DFT-LDA predicts that the (110) surface plane of L21 GdCu2In (9.3 Å thick film) (remark: doubtful: it includes the strain energy of another functional's geometry) has a surface energy γ of 1.4 J/m².
MACE-MPA-0 (machine-learned potential) predicts that the (0001) surface of Pd6Ga8Al in R-3 (10.3 Å film) has a surface energy γ of 0.9 J/m².
SevenNet-l3i5 (machine-learned potential) gives the (010) surface plane of Pd3In2As in Cmc2_1 (10.2 Å thick film) a surface energy γ of 0.5 J/m².
r2SCAN meta-GGA gives the (100) surface plane of LaPd2Ga2 in P4/nmm (4.4 Å thick film) a surface energy γ of 1.1 J/m².